{"compound": "InGaZnO4 in the amorphous state", "system": "In atom (bonded to 5 O; 3.16 Å from the defect) at an O vacancy (charge +2; the missing O was bonded to 3 In; nearest metals In at 2.1 Å, In at 2.2 Å, In at 2.2 Å, Zn at 3.0 Å and In at 3.2 Å)", "method": "r²SCAN", "remark": "such values missed their lab check, which had only other elements; a learned potential made the glass", "¹¹⁵In NMR quadrupolar coupling parameter C_Q [MHz]": 191, "η (EFG)": 0.74}
{"compound": "amorphous In-Ga-Zn oxide (In:Ga:Zn = 4:1:1)", "system": "In atom (bonded to 5 O at 2.08 to 2.17 Å) (the higher in coupling of 2 such), defect-free, quenched sample 2", "method": "LAK on r2SCAN geometries", "remark": "such values missed their lab check, which had only other elements; a learned potential made the glass", "¹¹⁵In NMR quadrupolar coupling parameter C_Q [MHz]": 263}
{"compound": "amorphous In-Ga-Zn oxide (In:Ga:Zn = 2:1:1)", "system": "In atom (bonded to 6 O; 2.79 Å from the defect) at interstitial H (charge +1; as a hydroxyl; nearest metals In at 2.6 Å, In at 2.8 Å, Ga at 2.8 Å, In at 2.9 Å and Ga at 3.1 Å)", "method": "LAK on r2SCAN geometries", "remark": "such values missed their lab check, which had only other elements; a learned potential made the glass", "¹¹⁵In NMR quadrupolar coupling parameter C_Q [MHz]": 130}
{"compound": "amorphous indium-zinc oxide (1:1 In:Zn)", "system": "In atom (bonded to 5 O; to 4 O without the defect; 3.97 Å from the defect) at an O vacancy holding one H (charge +1; as H on metal; the missing O was bonded to 2 In and 1 Zn; nearest metals In at 2.0 Å, Zn at 2.1 Å, In at 2.2 Å, In at 3.1 Å and Zn at 3.7 Å)", "method": "r²SCAN", "remark": "such values missed their lab check, which had only other elements; a learned potential made the glass", "¹¹⁵In NMR quadrupolar coupling parameter C_Q [MHz]": -294, "η (EFG)": 0.59}